DFT results

DFT-HSE06 run on O vacancy near the amorphous Al2O3/β-Ga2O3(-201) interface, at a depth of 1.9 Å in amorphous Al2O3 from interface 2, 3-fold coordinated by Al (remark: one site in one model; one charge is only metastable; a lower structure may be missing; this method missed its lab check; includes rebonding) finished: vertical level above valence band of β-Ga2O3 (charge +1 to +2) = 1.82 eV, E(q = +2, geometry of q = +1) − E(q = +2, relaxed geometry) = 3.43 eV, mass-weighted structural difference between the equilibrium geometries in charge states +2 and +1 = 8.5 amu^½ Å